First-principles data

Task: estimate the DD-RSH-CAM result for W at an interstitial site (W_i) in ZnTe.
Answer: distance from the W atom to its nearest neighbour, Zn (charge +3) 2.89 Å, distance from the W atom to its nearest neighbour, Zn (charge +2) 2.72 Å, distance from the W atom to its nearest neighbour, Zn (charge +1) 2.68 Å, distance from the W atom to its nearest neighbour, Zn (charge 0) 2.69 Å and distance from the W atom to its nearest neighbour, Zn (charge -2) 2.55 Å